F-modified MgO(100) (O → 2 F, 8.5 per nm²), initially bare, recoil ejection of MgF from the surface, kick along the outward normal to the group MgF as a whole with ligands that it shared with its neighbours, which has 3 Mg-F, 1 Mg-O and 1 F-Mg bonds to the surface and whose Mg is outermost, 1.41 nm² cell at 0 K by r2SCAN molecular dynamics (remark: not checked against measurements) -> outward kinetic energy left to the MgF2 once it has escaped (estimated after a recoil of 9.7 eV) 0.22 eV, outward kinetic energy left to the MgF2 once it has escaped (estimated after a recoil of 13.68 eV) 1.57 eV, outward kinetic energy left to the MgF2 once it has escaped (estimated after a recoil of 14.44 eV) 1.43 eV